DFT results

LiInSeS [I212121, orthorhombic] / vdW-DF3-opt2 (remark: without LO-TO splitting) / highest-frequency Γ mode without LO–TO splitting: 370 cm⁻¹
SrRhGa [P4/nmm, tetragonal], under biaxial strain of -1.5% in the (001) plane / MACE-MPA-0 (machine-learned potential) (remark: without LO-TO splitting) / highest-frequency Γ mode without LO–TO splitting: 213 cm⁻¹
ordered Ba0.5Ca0.5F [R-3m, rhombohedral] / SOGGA (remark: without LO-TO splitting) / highest-frequency Γ mode without LO–TO splitting: 310 cm⁻¹
ScSb2O4Cl [P4/mmm, tetragonal] / PET-OMat-S+D3(BJ) (machine-learned potential) (remark: without LO-TO splitting) / highest-frequency Γ mode without LO–TO splitting: 569 cm⁻¹